First-principles data

compound & symmetry & case & method & result \\
\hline
Mo2Co2Al & Immm & - & PBEsol & volume 13.1 Å³/atom \\
TiAlTa$_2$O$_8$ & P2 & - & WC & density of states within about 0.4 eV of the Fermi level 0.323 states/eV per atom; spin polarisation near the Fermi level 54.08 %; largest spin moment on one atom 0.547 μB \\
La3Cu3Sb4 & I-43d & +0.75% biaxial strain in the (110) plane & r²SCAN & onset of strong absorption (10 per μm) 1.282 eV; reflectance at 589 nm 50.24 %; refractive index at 589 nm 4.364; extinction coefficient at 589 nm 2.512; refractive index at 193 nm 1.221; extinction coefficient at 193 nm 2.106 \\
L21 FeCo$_2$Ga & - & +1.6% biaxial strain in the (001) plane & PBEsol+DMFT & largest lasting moment of a d shell in the paramagnet 2.590 μB; largest instantaneous moment of a d shell 2.792 μB \\
VMo$_5$Si$_2$ & P-4m2 & - & TM & energy of formation -0.46 eV/atom \\
AlSeCl & Pmmn & at 0.5 GPa & HSE06+D3 & calculated smallest direct gap 2.299 eV \\
Ca$_2$PdPt$_5$Al$_4$ & Cmmm & - & vdW-DF-cx & volume 17.7 Å³/atom \\
Pt$_4$Co$_4$Ge & I4/mmm & - & PBEsol+DMFT & largest lasting moment of a d shell in the paramagnet 1.035 μB; largest instantaneous moment of a d shell 1.688 μB; mass enhancement of the quasiparticles 2.543 \\